First-principles data

Task: estimate the r²SCAN+rVV10 result for one Xe atom in organosilicate glass (SiCOH) with CH2 as a quarter of its bridges (modelled as Si32C16O48H32) (at one cell's lowest site, centred 3.44 Å from the nearest atom of the undisturbed glass, closest contact Xe to H 3.46 Å) (remark: not checked against measurements; the glass is a bond-switching model).
Answer: E(host + dissolved gas) − E(host) − E(free gas) -0.37 eV and change in zero-point energy on dissolution 0.00 eV

Task: estimate the HSE06 on r²SCAN geometries result for La_i in amorphous SiO2 (defect charge 0, energetically preferred site of each cell, arithmetic mean over cells) (remark: not checked against measurements; a learned potential made the glass).
Answer: dissolution energy with respect to a free La atom -3.59 eV

Task: estimate the optB86b-vdW on r²SCAN geometries result for a nickel-on-tungsten substitution (NiW) in WN (space group Pm-3m, No. 221) (remark: not checked against measurements).
Answer: E_sol(Ni), μ_Ni = E_bulk(Ni), μ_W = E_bulk(W) 2.48 eV

Task: estimate the r²SCAN+rVV10 on rescaled r²SCAN geometries result for interstitial chlorine (Cl_i) in CoAl (space group Pm-3m, No. 221) (lowest-energy site, Cl coordinated by 4 Co and 2 Al, Cl from HCl with H2 as by-product) (remark: not checked against measurements; run without spin, though r2SCAN would give the crystal moments; the small cell strains the interstitial, raising its energy).
Answer: solution energy without ZPE correction 8.54 eV and solution energy E_sol with r²SCAN ZPE 8.57 eV

Task: estimate the optB86b-vdW on r²SCAN geometries result for a copper-on-ruthenium substitution (CuRu) in RuTi (space group Pm-3m, No. 221) (element-rich limits at μ_i = μ_i(pure element) or where a vacancy formation energy reaches zero, other compounds neglected) (remark: not checked against measurements).
Answer: solution energy of Cu under Ru-rich conditions, relative to bulk Cu 1.59 eV and solution energy of Cu under Ti-rich conditions, relative to bulk Cu 0.06 eV

Task: estimate the HSE06 on r²SCAN geometries result for one excess Al atom in hydrogenated a-SiN at 20 at.% H (in charge state +3, E_F = (E_VBM + E_CBM)/2, averaged over the most favourable site per cell) (remark: not checked against measurements; the glass is a bond-switching model; the guest binds to a flaw of the glass in some cells).
Answer: dissolution energy with respect to a free Al atom -1.29 eV

Q: What does r2SCAN meta-GGA give for an aluminum-on-carbon substitution (AlC) in TaC (space group Fm-3m, No. 225) (remark: not checked against measurements)?
A: The heat of solution of aluminum (references: bulk Al, diamond-phase carbon) is 5.99 eV.

Q: What does PBE0-D3(BJ) on r²SCAN+rVV10 geometries give for one Kr atom in amorphous AlN network (lowest-energy interstitial site of one cell, centre 1.98 Å from the nearest pristine host atom, shortest contact with the host Kr···N 2.63 Å) (remark: not checked against measurements; a learned potential made the glass; bonds of the glass change)?
A: The E(host + dissolved gas) − E(host) − E(free gas) is 2.83 eV.

Task: estimate the DD-PBE0 on r²SCAN geometries result for Na_i in amorphous Al2O3 (in charge state +1, E_F = (E_VBM + E_CBM)/2, averaged over the most favourable site per cell) (remark: not checked against measurements; a learned potential made the glass).
Answer: dissolution energy with respect to a free Na atom -2.98 eV

Q: What does r2SCAN meta-GGA give for an extra Ga atom in PSG with P:Si = 1:8 (in charge state +2, E_F = (E_VBM + E_CBM)/2, averaged over the most favourable site per cell) (remark: not checked against measurements; the glass is a bond-switching model)?
A: The solution energy with bulk gallium as the reference state is 3.13 eV and the dissolution energy with respect to a free Ga atom is 0.29 eV.

Q: What does r²SCAN+rVV10 on r²SCAN geometries give for an interstitial Al atom in Si-rich hydrogenated amorphous silicon nitride (a-SiN:H) containing 13 at.% H (in charge state +3, E_F = (E_VBM + E_CBM)/2, averaged over the most favourable site per cell) (remark: not checked against measurements; the glass is a bond-switching model)?
A: The solution energy with bulk aluminum as the reference state is 3.48 eV and the dissolution energy with respect to a free Al atom is -0.26 eV.

Task: estimate the rev-vdW-DF2 on r²SCAN+rVV10 geometries result for one CO molecule in a-SiCN:H with 21 at.% H (modeled as Si46N32C26H28) (lowest-energy interstitial site of one cell, centre 2.65 Å from the nearest pristine host atom, shortest contact with the host C···H 2.53 Å) (remark: not checked against measurements; the glass is a bond-switching model; for the intact gas, which may also react with the glass).
Answer: E(host + dissolved gas) − E(host) − E(free gas) -0.31 eV

Task: estimate the PBEsol on r²SCAN geometries result for a tungsten-on-molybdenum substitution (WMo) in Mo2C (space group Pbcn, No. 60) (remark: not checked against measurements).
Answer: E_sol(W), μ_W = E_bulk(W), μ_Mo = E_bulk(Mo) 0.11 eV

Task: estimate the r2SCAN meta-GGA result for Ir_i in amorphous HfSiO4 (defect charge 0, energetically preferred site of each cell, arithmetic mean over cells) (remark: not checked against measurements; a learned potential made the glass).
Answer: solution energy with bulk iridium as the reference state 3.63 eV and dissolution energy with respect to a free Ir atom -3.48 eV

Task: estimate the r²SCAN+rVV10 on rescaled r²SCAN geometries result for O trapped at a vacancy of Ru in RuAl (space group Pm-3m) (O next to 2 Al and 3 Ru, including the vacancy's formation, O taken from O2 gas, removed Ru referred to the pure element) (remark: not checked against measurements).
Answer: solution energy without ZPE correction -0.16 eV and solution energy E_sol with r²SCAN ZPE -0.12 eV

Q: What does PBEsol on r²SCAN geometries give for a germanium-on-cobalt substitution (GeCo) in CoSi2 (space group Fm-3m, No. 225) (remark: not checked against measurements)?
A: The E_sol(Ge), μ_Ge = E_bulk(Ge), μ_Co = E_bulk(Co) is 2.39 eV.

Q: What does r2SCAN meta-GGA give for one excess Ni atom in hydrogenated a-SiN at 20 at.% H (in charge state -1, E_F = (E_VBM + E_CBM)/2, averaged over the most favourable site per cell) (remark: not checked against measurements; the glass is a bond-switching model; the guest binds to a flaw of the glass in some cells)?
A: The solution energy with bulk nickel as the reference state is 1.76 eV and the dissolution energy with respect to a free Ni atom is -2.83 eV.

Q: What does HSE06 on r²SCAN geometries give for a single Ru impurity atom in glassy SiOₓ with x = 1.5 (defect charge 0, energetically preferred site of each cell, arithmetic mean over cells) (remark: not checked against measurements; the glass is a bond-switching model)?
A: The dissolution energy with respect to a free Ru atom is -4.08 eV.

Task: estimate the RPBE on r²SCAN geometries result for an extra W atom in amorphous TiSi (relaxed from the largest voids, mean over sites) (remark: not checked against measurements; a learned potential made the glass).
Answer: solution energy with bulk tungsten as the reference state 0.40 eV

Task: estimate the optB86b-vdW on r²SCAN geometries result for an indium-on-nickel substitution (InNi) in NiSi (space group Pnma, No. 62) (element-rich limits at μ_i = μ_i(pure element) or where a vacancy formation energy reaches zero, other compounds neglected) (remark: not checked against measurements).
Answer: solution energy of In under Ni-rich conditions, relative to bulk In 3.93 eV and solution energy of In under Si-rich conditions, relative to bulk In 2.95 eV

Q: What does r²SCAN on r²SCAN+rVV10 geometries give for one Ar atom in B-doped silica glass with B/Si = 4/15 (simulated as Si30B8O72) (lowest-energy interstitial site of one cell, centre 3.02 Å from the nearest pristine host atom, shortest contact with the host Ar···O 3.20 Å) (remark: not checked against measurements; the glass is a bond-switching model)?
A: The E(host + dissolved gas) − E(host) − E(free gas) is -0.05 eV.

Task: estimate the PBEsol on rescaled r²SCAN geometries result for interstitial N in Pt (space group Fm-3m) (most stable site, N next to 4 Pt, N taken from N2 gas) (remark: the same calculation in r2SCAN missed its lab check on heats of solution; run without spin, though r2SCAN would give the crystal moments).
Answer: solution energy without ZPE correction 2.00 eV and solution energy E_sol with r²SCAN ZPE 2.05 eV

Q: What does optB86b-vdW on r²SCAN geometries give for Cu on W's site in W (space group Pm-3n) (the lowest of the inequivalent sites) (remark: not checked against measurements)?
A: The impurity formation energy of Cu with μ_Cu = E_bulk(Cu) is 1.13 eV.

Q: What does HSE06 on r²SCAN geometries give for an extra Ru atom in amorphous Ta2O5 (charge +2, Fermi level at mid-gap, mean over cells' lowest sites) (remark: not checked against measurements; a learned potential made the glass)?
A: The dissolution energy with respect to a free Ru atom is -4.91 eV.

Task: estimate the r2SCAN meta-GGA result for interstitial fluorine (F_i) in NiAl (space group Pm-3m, No. 221) (lowest-energy site, F coordinated by 2 Al and 2 Ni, F from HF with H2 as by-product) (remark: not checked against measurements).
Answer: solution energy without ZPE correction 2.94 eV and dissolution energy including zero-point vibrational energy 2.89 eV

Q: What does HSE06 on r²SCAN geometries give for an extra Ru atom in OSG (SiCOH) with a methyl group on every Si (in charge state +1, E_F = (E_VBM + E_CBM)/2, averaged over the most favourable site per cell) (remark: not checked against measurements; the glass is a bond-switching model)?
A: The dissolution energy with respect to a free Ru atom is -0.85 eV.

Task: estimate the r2SCAN meta-GGA result for an extra In atom in amorphous SiO2 with one OH group to six Si (charge +3, Fermi level at mid-gap, mean over cells' lowest sites) (remark: not checked against measurements; the glass is a bond-switching model; the glass settled further in some cells).
Answer: solution energy with bulk indium as the reference state 5.83 eV and dissolution energy with respect to a free In atom 3.44 eV

Q: What does r2SCAN meta-GGA give for an interstitial La in fluorinated silica glass (SiOF) containing 7% F (in charge state +3, E_F = (E_VBM + E_CBM)/2, averaged over the most favourable site per cell) (remark: not checked against measurements; the glass is a bond-switching model)?
A: The solution energy with bulk lanthanum as the reference state is 0.34 eV and the dissolution energy with respect to a free La atom is -3.59 eV.

Task: estimate the PBEsol on r²SCAN geometries result for Al_i in amorphous ZrSiO4 (in charge state +3, E_F = (E_VBM + E_CBM)/2, averaged over the most favourable site per cell) (remark: not checked against measurements; a learned potential made the glass).
Answer: solution energy with bulk aluminum as the reference state -3.69 eV and dissolution energy with respect to a free Al atom -7.50 eV

Q: What does PBEsol on r²SCAN geometries give for a single Mo impurity atom in glassy SiOₓ with x = 1.5 (in charge state +2, E_F = (E_VBM + E_CBM)/2, averaged over the most favourable site per cell) (remark: not checked against measurements; the glass is a bond-switching model; the glass settled further in some cells; this method may prefer other sites)?
A: The solution energy with bulk molybdenum as the reference state is 6.48 eV and the dissolution energy with respect to a free Mo atom is -0.63 eV.

Task: estimate the r²SCAN+rVV10 on rescaled r²SCAN geometries result for chlorine trapped by the aluminum vacancy in AuAl2 (space group Fm-3m, No. 225) (Cl neighboring 4 Au and 6 Al, vacancy creation included, reference states: Cl2(g) for added Cl, elemental aluminum for removed Al) (remark: not checked against measurements).
Answer: solution energy without ZPE correction 1.77 eV and solution energy E_sol with r²SCAN ZPE 1.78 eV

Q: What does r2SCAN meta-GGA give for a copper-on-aluminum substitution (CuAl) in Al3Sc (space group Pm-3m, No. 221) (element-rich limits at μ_i = μ_i(pure element) or where a vacancy formation energy reaches zero, other compounds neglected) (remark: not checked against measurements)?
A: The solution energy of Cu under Al-rich conditions, relative to bulk Cu is 0.08 eV and the solution energy of Cu under Sc-rich conditions, relative to bulk Cu is -0.57 eV.